Simulation summary

With DFT-PBEsol, we obtain for the (100) surface of MgPtIn [I4mm] (8.7 Å film) a mean density of states in a window of roughly ±0.2 eV centred on EF of 0.352 states/eV per atom.

Calculations on a tetragonal CuRbC2(110) slab [No. 123] (12.6 Å thin film) with optB88-vdW (remark: doubtful: it includes the strain energy of another functional's geometry) yield a specific surface energy of 0.3 J/m^2.

With rev-vdW-DF2, we obtain for trigonal ordered Zr0.2Ti0.8S2 [No. 164] a calculated electronic gap between occupied and empty levels of 0.060 eV.

Calculations on Sr3Ni [P6322] with DFT-PBEsol yield a second-order elastic constant C44 of 12.03 GPa, a Poisson's ratio (Hill) of 0.241, a longitudinal sound speed in the polycrystalline material of 3.211 km s⁻¹, a polycrystalline transverse sound velocity of 1.876 km s⁻¹ and a Debye temperature (elastic) of 183.1 K.

Calculations on a (010) film of PdZn5 (about 12 Å thick, with Mg for the outermost Zn) with DFT-r2SCAN yield a work function φ of 3.5 eV.

Calculations on monoclinic Ni2Zr3Si4 [No. 12] with r2SCAN-L yield a calculated band-gap energy of 0.0 eV.

Calculations on the neutral point defect V_Ge (site 1 of 2) in tetragonal ordered Sn0.1Ge0.3Si0.6 [No. 119] (30-atom supercell) with DFT-HSE06 yield a calculated electronic gap between occupied and empty levels of 0.000 eV.

Calculations on D022 Ni3Mo with HISS yield a calculated band-gap energy of 0.0 eV.

Calculations on orthorhombic Mo4WNb [No. 35] with rev-vdW-DF2 yield a mean density of states in a window of roughly ±0.2 eV centred on EF of 0.523 states/eV per atom.

Calculations on the point defect P_As in triclinic As2Te3 [No. 2] (1/14 substitution) with HSE06+D3(BJ) yield a calculated maximum gap around the Fermi energy of 0.628 eV and a calculated electronic gap between occupied and empty levels of 0.628 eV. When undoped As2Te3 (amorphous) is measured, the optical gap is 0.82 eV (298 K, Tauc extrapolation, optical absorption).

Calculations on a 2D sheet of monoclinic SnHf3Se6Te2 [No. 8] (1-layer slab) with r2SCAN+D3(BJ) (remark: doubtful) yield a work function φ of 5.5 eV.

With DFT-HSE06, we obtain for La8Bi3Te4Se [R-3m] a mean density of states in a window of roughly ±0.4 eV centred on EF of 0.425 states/eV per atom.

With DFT-HSE06, we obtain for trigonal GaFeCsF6 [No. 149] a largest atomic spin magnetic moment of 3.644 μB.

With MACE-MPA-0 (machine-learned potential), we obtain for an orthorhombic ordered Ga0.6Al0.4P(100) slab [No. 44] (5.8 Å thin film) a specific surface energy of 0.8 J/m^2.

With DFT-PBEsol, we obtain for orthorhombic HgAgNb3 [No. 42] a mean density of states in a window of roughly ±0.4 eV centred on EF of 0.599 states/eV per atom, a G_VRH of 57.26 GPa, a VRH-averaged elastic modulus E of 152.9 GPa, a ΔE_mix vs. I4/mmm Nb3Ag2 and I4/mmm Nb3Hg2 of -23.66 meV/atom, a Poisson's ratio (Hill) of 0.335 and a longitudinal sound speed in the polycrystalline material of 4.590 km s⁻¹.

With DFT-HSE06, we obtain for a cubic RuWGe2(110) slab [No. 225] (6.5 Å thin film) (remark: doubtful: it includes the strain energy of another functional's geometry) a specific surface energy of 1.2 J/m^2.